Computed values

Ti₆O [P3̄1c], at the r2SCAN equilibrium geometry | LAK + Boltzmann transport with a constant mean free path (remark: the same calculation in r2SCAN missed its lab check) | ordinary R_H (B ∥ a, B → 0, 295 K): 6.00 ×10⁻¹⁰ m³/C | ordinary weak-field Hall coefficient at 295 K with the field along the c axis (negative for electron-like carriers): -4.77 ×10⁻¹⁰ m³/C | ordinary Hall effect (OHE) coefficient averaged over orientations at 295 K (weak field, negative for electrons): 2.41 ×10⁻¹⁰ m³/C
Sc₃RuC₄ [Immm], r2SCAN-relaxed structure, a < b < c | HSE06 + Boltzmann transport with a constant relaxation time (remark: the same calculation in r2SCAN missed its lab check on Hall coefficients for a constant mean free path; the lattice has imaginary phonons at 295 K in one or more functionals; the mean Hall coefficient's sign depends on the scattering that is assumed; so anisotropic that a polycrystal's value can lie far from the mean) | ordinary R_H (B ∥ a, B → 0, 295 K): 4.17 ×10⁻¹⁰ m³/C | ordinary R_H at 295 K (H ∥ b, low-field limit, negative if electron-like): 9.67 ×10⁻¹⁰ m³/C | ordinary weak-field Hall coefficient at 295 K with the field along the c axis (negative for electron-like carriers): 0.549 ×10⁻¹⁰ m³/C | ordinary Hall effect (OHE) coefficient averaged over orientations at 295 K (weak field, negative for electrons): 4.80 ×10⁻¹⁰ m³/C
RhBi₃ [Pnma], structure optimized with r2SCAN, axes chosen so that c > a > b | LAK + Boltzmann transport with a constant relaxation time (remark: the same calculation in r2SCAN missed its lab check on Hall coefficients for a constant mean free path; without dispersion, so weakly bound layers or chains may lie too far apart; the mean Hall coefficient's sign depends on the scattering that is assumed; so anisotropic that a polycrystal's value can lie far from the mean) | ordinary R_H (B ∥ a, B → 0, 295 K): -3.25 ×10⁻¹⁰ m³/C | ordinary R_H at 295 K (H ∥ b, low-field limit, negative if electron-like): -0.618 ×10⁻¹⁰ m³/C | ordinary weak-field Hall coefficient at 295 K with the field along the c axis (negative for electron-like carriers): 1.23 ×10⁻¹⁰ m³/C | ordinary Hall effect (OHE) coefficient averaged over orientations at 295 K (weak field, negative for electrons): -0.879 ×10⁻¹⁰ m³/C
CaPdAl [Pbcm], crystal structure from r2SCAN, cell edges c, a, b in order of increasing length | r²SCAN + SOC + Boltzmann transport with a constant relaxation time (remark: the same calculation in r2SCAN missed its lab check on Hall coefficients for a constant mean free path; so anisotropic that a polycrystal's value can lie far from the mean) | ordinary R_H (B ∥ a, B → 0, 295 K): -0.011 ×10⁻¹⁰ m³/C | ordinary R_H at 295 K (H ∥ b, low-field limit, negative if electron-like): -6.51 ×10⁻¹⁰ m³/C | ordinary weak-field Hall coefficient at 295 K with the field along the c axis (negative for electron-like carriers): -8.05 ×10⁻¹⁰ m³/C | ordinary Hall effect (OHE) coefficient averaged over orientations at 295 K (weak field, negative for electrons): -4.86 ×10⁻¹⁰ m³/C
hcp Os, at the r2SCAN equilibrium geometry | r²SCAN + SOC + Boltzmann transport with a constant mean free path (remark: the same calculation in r2SCAN missed its lab check; the mean Hall coefficient's sign depends on the scattering that is assumed) | ordinary R_H (B ∥ a, B → 0, 295 K): 0.065 ×10⁻¹⁰ m³/C | ordinary weak-field Hall coefficient at 295 K with the field along the c axis (negative for electron-like carriers): -0.589 ×10⁻¹⁰ m³/C | ordinary Hall effect (OHE) coefficient averaged over orientations at 295 K (weak field, negative for electrons): -0.153 ×10⁻¹⁰ m³/C
La2Zn17 [R-3m], r2SCAN structure | PBEsol + Boltzmann transport with a constant mean free path (remark: the same calculation in r2SCAN missed its lab check) | ordinary R_H (B ∥ a, B → 0, 295 K): 3.60 ×10⁻¹⁰ m³/C | ordinary weak-field Hall coefficient at 295 K with the field along the c axis (negative for electron-like carriers): 3.53 ×10⁻¹⁰ m³/C | ordinary Hall effect (OHE) coefficient averaged over orientations at 295 K (weak field, negative for electrons): 3.58 ×10⁻¹⁰ m³/C
B20 RhSi [P213], r2SCAN structure | LAK + Boltzmann transport with a constant mean free path (remark: the same calculation in r2SCAN missed its lab check; the mean Hall coefficient's sign depends on the scattering that is assumed) | 295 K ordinary Hall coeff. (low field, − for electrons, + for holes): -0.812 ×10⁻¹⁰ m³/C
Ca4Pd4Si3 [C2/c], r2SCAN structure, axes b < c < a | r²SCAN + SOC + Boltzmann transport with a constant mean free path (remark: the same calculation in r2SCAN missed its lab check) | ordinary Hall effect (OHE) coefficient averaged over orientations at 295 K (weak field, negative for electrons): 2.73 ×10⁻¹⁰ m³/C